| Compound | Space group | System | Functional | Remark | Lowest Xe ion impact energy that can deliver the threshold recoil for any residual damage [eV] | Electron beam energy threshold for any lasting displacement damage [keV] |
|---|---|---|---|---|---|---|
| tungsten(IV) sulfide (WS2) | - | primary S recoil, 2H polytype, 3 W bonds, 150-atom cell, 0 K, lattice relaxed with r2SCAN+rVV10, recoil direction [0.8 -1 0.2 -0.14], 60° from a bond, straight path passing 1.4 Å from the S atom 2.8 Å ahead | r2SCAN molecular dynamics | not checked against measurements; from the kinematics of one head-on collision with a free atom | 21.7 | 171 |
| GaN | P63mc | recoiling Ga atom, wurtzite structure, bonded to 4 N, 192-atom cell at 0 K, kicked about 3° off [000-1], 69° from pointing at a bonded neighbour, on a line that passes 0.2 Å from the N atom 3.2 Å ahead | r2SCAN molecular dynamics | not checked against measurements; from the kinematics of one head-on collision with a free atom | 54.2 | 851 |
| aluminium trifluoride (AlF3) | - | primary F recoil, α-AlF3 structure, PKA bonded to 2 Al, 176-atom cell, T = 0 K, PKA direction [-0.81 -0.19 1 0.1], 79° off the closest bond direction, path passing 0.8 Å from the F atom 3.3 Å downstream | r2SCAN molecular dynamics | not checked against measurements; may depend on the cell's size, as an interstitial ended nearer an image of its vacancy; from the kinematics of one head-on collision with a free atom | 77.4 | 240 |